Computed values

At the PBE level, SiGe3O8 (space group Immm) (-1% biaxial strain in the (001) plane) shows an electron effective mass of 0.28 m_e. At the PBEsol level, MnCoSi (space group Pnma) shows a magnetic moment of 1.07 μB/atom.